[DFT-r2SCAN] Ge1 Ni1 Ti1(210) surface (Pnma) (remark: on (210), next to Ni and Ti): energy of CH4's fragments side by side in r2SCAN = 0.06 eV
[r2SCAN, against HSE06's band edges] MgHgZn2S4 (I-42m), interstitial N: defect's donor level, below the conduction-band bottom = 1.57 eV, defect's acceptor level, above the valence-band top = 2.33 eV, defect's deepest level, from the nearer band edge = 1.11 eV
[DFT-HSE06] LiAgGa2Te4 (I-4): theoretical least direct gap = 1.91 eV, theoretical band gap with spin-orbit coupling = 1.66 eV, density = 5.23 g/cm³, energy above competing phases = -1 meV/atom
[DFT-r2SCAN] Er2CoGa3 (P63/mmc): shear modulus = 65 GPa, Young's modulus = 156 GPa
[DFT-r2SCAN] O56 Pt15 Sb1 Sc16 (R-3m): formation energy = -2.16 eV/atom
[the RPA on formation and cohesion (on r2SCAN's orbitals)] Ir1 Pt2 (P-3m1): formation energy by the RPA = 0.03 eV per atom, cohesive energy by the RPA = 6.10 eV per atom
[DD-r2SCANH with spin-orbit coupling] Cu1 K1 O2 (Cmcm): excess of the least direct gap over the band gap by DD-r2SCANH = 0.37 eV
[DFT-r2SCAN] Ag1 Al5 Sc1(113) surface (P4/mmm): work function = 4.28 eV
[DFT-r2SCAN] Fe7Ni3 (C2/m), (11-2) surface: work function = 4.78 eV
[r2SCANh] Cu2 K2 S4 Zr1 (C2/m): theoretical band gap = 0.72 eV
[DFT-r2SCAN] Ag1 Co8 Ni23 (P4/mmm): theoretical band gap = 0.00 eV
[DFT-r2SCAN] TiCu2 (Cmcm), (001) surface: adsorption energy of H by r2SCAN = -0.647 eV
[DFT-HSE06] As4 Si2 Sr3 (C2/c): theoretical least direct gap = 1.50 eV, theoretical band gap with spin-orbit coupling = 1.47 eV
[the study of a defect (r2SCAN, against HSE06's band edges, with one trapped carrier's self-interaction removed)] Li3 Pa1 S4 (P2/c), hafnium atom occupying a protactinium lattice site (HfPa): defect's formation energy in mid-gap, under the growth that favours it = 0.19 eV
[DFT-r2SCAN] Li2 Mg1 O4 Si1 (Pc): density = 2.64 g/cm³, energy above competing phases = -23 meV/atom, cohesive energy = 5.43 eV/atom
[an optimally tuned hybrid with spin-orbit coupling] P5 Y1 (P2_1/m): theoretical band gap = 0.67 eV
[DFT-r2SCAN] BaSrAg3 (Cmcm), neutral Sr vacancy: change of the net moment by a vacancy = 0.00 μB
[DFT-r2SCAN] C4 Hf1 Nb3 (R-3m): shear modulus = 211 GPa, Young's modulus = 512 GPa
[r2SCAN, from the Fermi surface] Co1 Fe1 Si1 (Pnma): mean plasma frequency = 4.79 eV
[DFT-r2SCAN] LaV3O9 (C2221): shear modulus = 19 GPa, Young's modulus = 50 GPa
[r2SCAN+rVV10] Hf4 O1(021) surface (Cmce): work function = 3.43 eV
[r2SCAN+rVV10] ordered GaSb0.125As0.875 (F-43m): elongation of the equilibrium shape = 1, flatness of the equilibrium shape = 1, share of the equilibrium shape on its main form of face = 86 %, mean surface energy of the equilibrium shape = 0.823 J/m², formation energy of a 5 nm particle = -0.239 eV per atom, sphericity of the equilibrium shape = 0.93
[DFT-HSE06] La2 O7 Sc2 Sr1 (I4/mmm): theoretical least direct gap = 5.06 eV, theoretical band gap with spin-orbit coupling = 4.95 eV
[DFT-r2SCAN] C4 Hf8 N1 (R-3m), phosphorus interstitial (P_i): binding energy of one added P atom = 2.45 eV, volume that one added P atom takes up = 17.4 Å³, change of the cell's net moment with one P atom added = 0.00 μB